At the rev-vdW-DF2 level, a single Ga-for-Ni substitution in the outermost atomic layer of the Ni-terminated (100) facet of δ-Ni2Si (cell edges b₀ < a₀ < c₀) (remark: this method missed its lab check on pure metals; the clean slab may be magnetic) shows a substitution energy (Ga taken from gaseous GaH3 minus 3/2 H2, Ni returned to ferromagnetic solid Ni) of -1.75 eV.
At the rev-vdW-DF2 level, Cu substituting for one Rh atom at a depth of 2.3 Å in Al/Rh-terminated RhAl(110) (remark: this method missed its lab check on pure metals) shows a substitution energy (Cu taken from solid Cu, Rh returned to solid Rh) of 1.56 eV and a segregation energy (from the like site 4.3 Å deep, negative if this site is favored) of -0.42 eV.